Compound & Symmetry & Case & Method & Remark & Result & measured \\
\hline
hausmannite (Mn3O4) & - & - & r²SCAN & - & min ω_opt(Γ) 120 cm-1 & - \\
Ga2Hf5N3 & R-3m & - & Eliashberg theory (on r2SCAN's linear response, with PBEsol's spin-orbit correction) & - & electron–phonon coupling constant times mean square phonon energy (r2SCAN, including any spin–orbit correction) 400 meV²; electron-phonon-coupling-weighted log-average phonon energy 19.4 meV & - \\
wadsleyite (Mg2SiO4) & Imma & - & r²SCAN & - & ε(0) 8 & Mg2SiO4 (forsterite, orthorhombic, Pnma): static permittivity = 6.2 \\
ZnNi3Ce2Si4 & P-4m2 & (112) surface & r²SCAN & - & surface energy γ 1.5 J/m2 & - \\
Co6Si2B & P-62m & - & r2SCAN, from the Fermi surface & - & average plasma frequency 2.17 eV & - \\
Sc2BiSe & P-6m2 & - & r2SCAN+rVV10, for the best-conducting or the mean polarisation & above a zero of ε1 at 0.86 eV that is too damped to count & energy of the first plasmon for the polarisation of highest conductivity or averaged over polarisations 16.63 eV & - \\
ordered Cd0.2Zn0.8Te & I-4 & (120) surface & r2SCAN+rVV10 & - & IP 5.4 eV & - \\
Cd2Mg2Te3Se & C2 & - & G0W0 with spin-orbit coupling & - & theoretical energy band gap 2.6 eV & - \\
ReTa2 & P-3m1 & - & r²SCAN & - & ρ 18.20 g/cm^3; E_compound − E_competing phases 122 meV/atom; atomization energy per atom 8.11 eV atom⁻¹; DOS(EF) 0.49 per eV per atom & - \\
GeTe2 & I-42d & (213) surface & r²SCAN & - & surface energy γ 0.3 J/m2 & - \\
Ga3AgAs2Se2 & P-4m2 & - & r²SCAN & - & highest principal lattice thermal conductivity (LTC) at 300 K from an r2SCAN phonon BTE calculation 3.09 W/(m·K) & - \\
V2LiF7 & C2/c & - & Boltzmann equation in r2SCAN & - & fractional contribution of intermode tunnelling to κph at T = 300 K from the phonon Boltzmann equation in r2SCAN 16.04 %; mean fractional phonon linewidth at T = 300 K from r²SCAN Boltzmann transport calculations 3.92 % & - \\
Cu4Pd8Sr & I4/mmm & (001) surface & r²SCAN & - & E_vac − EF 4.4 eV & - \\
Li8SiO6 & P63cm & - & r2SCAN+rVV10 & - & incompressibility 87 GPa & - \\
ordered Hg0.5Cd0.5S & P3m1 & - & r²SCAN & - & highest principal lattice thermal conductivity (LTC) at 300 K from an r2SCAN phonon BTE calculation 2.03 W/(m·K) & - \\
BaHgSn & P63/mmc & - & GGA-PBEsol & - & formation enthalpy -0.6 eV atom⁻¹ & - \\